Calculated properties

a-InGaZnO4 model prepared by cooling at 3 K/ps, O atom (bonded to 2 Ga and 2 Zn; 3.50 Å from the defect) at interstitial H (charge -1; as H on metal; nearest metals Zn at 1.6 Å, Zn at 1.8 Å, Ga at 3.0 Å, Zn at 3.4 Å and Zn at 3.4 Å)
functional: r2SCAN meta-GGA
remark: such values missed their lab check; a learned potential made the glass; usually not the lowest form at this charge; includes a lasting rearrangement of the glass; the sign means little, as η is near 1
quadrupole coupling C_Q of ¹⁷O: 3.17 MHz
field-gradient asymmetry η: 0.93